Calculated properties

Crystal & Symmetry & observed & Theory & Result \\
\hline
CsRh$_4$Pd$_4$Zn$_2$As$_4$ & P4/mmm & - & optB86b-vdW & ρ 8.57 g/cm^3; formation energy with respect to competing phases 48 meV/atom; D(E$_F$) 0.42 per eV per atom \\
SnSbSe$_2$S$_2$ & P$\bar{3}$m1 & - & r²SCAN+rVV10 & ρ 5.02 g/cm^3; formation energy with respect to competing phases 52 meV/atom; cohesive energy per atom 3.30 eV atom⁻¹; D(E$_F$) 0.30 per eV per atom \\
Cu3S2 & R32 & - & r2SCAN & ρ 5.60 g/cm^3; formation energy with respect to competing phases 46 meV/atom; cohesive energy per atom 3.74 eV atom⁻¹; D(E$_F$) 0.54 per eV per atom \\
Pd$_6$Ge$_2$Te & P$\bar{6}$2m & - & r²SCAN+rVV10 & ρ 10.57 g/cm^3; formation energy with respect to competing phases 35 meV/atom; cohesive energy per atom 4.59 eV atom⁻¹; D(E$_F$) 0.43 per eV per atom \\
ordered Mg$_{0.5}$Zn$_{0.5}$Te & I$\bar{4}$2d & - & r²SCAN+rVV10 & ρ 4.66 g/cm^3; formation energy with respect to competing phases 16 meV/atom; cohesive energy per atom 2.89 eV atom⁻¹ \\
FeSiP$_6$ & C2/m & - & r2SCAN & ρ 3.65 g/cm^3; formation energy with respect to competing phases 55 meV/atom; cohesive energy per atom 3.94 eV atom⁻¹ \\
LaSbS$_3$ & Pnma & - & r2SCAN & ρ 4.73 g/cm^3; formation energy with respect to competing phases 29 meV/atom; cohesive energy per atom 4.44 eV atom⁻¹ \\
GdHf$_3$Ti$_7$TaO$_{24}$ & Pm & - & r2SCAN & ρ 6.19 g/cm^3; formation energy with respect to competing phases 49 meV/atom; cohesive energy per atom 7.10 eV atom⁻¹ \\
Ra$_2$PdO$_3$ & Immm & - & r²SCAN+rVV10 & ρ 9.04 g/cm^3; cohesive energy per atom 4.83 eV atom⁻¹ \\
Gd4Si2O7S3 & I41/amd & density = 6.21 g/cm³ (calculated from X-ray cell) & r2SCAN & ρ 6.19 g/cm^3; formation energy with respect to competing phases -12 meV/atom; cohesive energy per atom 6.52 eV atom⁻¹ \\
MgIn$_2$Te$_4$ & I$\bar{4}$ & MgIn2Te4 (β-Cu2HgI4 type, I-42m): density = 5.39 g/cm³ & r²SCAN+rVV10 & ρ 5.14 g/cm^3; formation energy with respect to competing phases -11 meV/atom; cohesive energy per atom 3.03 eV atom⁻¹ \\
NaNi$_2$Al$_2$Ge$_2$SbO$_{12}$ & R3 & - & r²SCAN+U & ρ 5.61 g/cm^3; formation energy with respect to competing phases 115 meV/atom \\
Rb$_3$Mg$_3$CH$_3$Cl$_8$ & Pmm2 & - & r²SCAN+rVV10 & ρ 2.81 g/cm^3; formation energy with respect to competing phases 39 meV/atom; cohesive energy per atom 3.59 eV atom⁻¹ \\
Fe$_3$Pt$_5$Al & C2 & - & r2SCAN & ρ 15.13 g/cm^3; formation energy with respect to competing phases 108 meV/atom; cohesive energy per atom 5.53 eV atom⁻¹; D(E$_F$) 0.44 per eV per atom \\
CdIn$_{10}$SnTe$_{12}$Se$_6$ & P1 & - & r²SCAN+rVV10 & ρ 5.63 g/cm^3; formation energy with respect to competing phases 78 meV/atom; cohesive energy per atom 3.00 eV atom⁻¹ \\
Sm$_6$MoO$_{12}$ & R$\bar{3}$ & - & HSE06 & ρ 7.21 g/cm^3; formation energy with respect to competing phases 13 meV/atom \\